{"compound": "AlBiO3", "space_group": "R-3", "system": "(11-20) surface, 10.1 Å film", "method": "HSE03", "computed band gap E_g [eV]": 3.57}
{"compound": "SnSiO4", "space_group": "Cmmm", "method": "MACE-MPA-0 (machine-learned potential)", "volume [Å3/atom]": 10.2}
{"compound": "Al3Sb2As", "space_group": "P3m1", "system": "Sn replacing Al (next to 1 As and 3 Sb), 1 in every 12 substituted", "method": "DFT-PBE", "unit-cell edge length a [Å]": 4.321, "unit-cell parameter c [Å]": 10.54, "doped-site bond distance d_avg, averaged over the 4 nearest neighbours [Å]": 2.787, "volume change per atom [%]": 2.009}
{"compound": "α-quartz-type gallium arsenate", "method": "DFT (r2SCAN)", "maximum phonon frequency at Γ (simulation cell) [cm^-1]": 958.7}
{"compound": "molybdenum disilicide (MoSi2)", "space_group": "Fmmm", "system": "neutral Si on the Mo site, biaxially strained by +0.75% in the (110) plane, cell of 27 atoms", "method": "DFT-PBE", "average outward displacement of the defect's nearest neighbors [Å]": 0.038, "largest displacement of a host atom [Å]": 0.056}
{"compound": "Ga3AlO6", "space_group": "Cm", "system": "neutral Al-on-Ga antisite (site 1 of 3), 30-atom cell, from the pure elements", "method": "PBE+D3(BJ)", "remark": "doubtful: it includes the strain energy of another functional's geometry", "E_f [eV]": -2.94}
{"compound": "potassium aluminum molybdate (KAlMo2O8)", "space_group": "P-3m1", "method": "DFT-PBEsol", "computed band gap E_g [eV]": 3.62}
{"compound": "ordered Na3OBr0.5Cl0.5", "space_group": "Fm-3m", "system": "neutral Na vacancy defect, 40 atoms per supercell", "method": "DFT (r2SCAN)", "average outward displacement of the defect's nearest neighbors [Å]": 0.107, "largest displacement of a host atom [Å]": 0.168}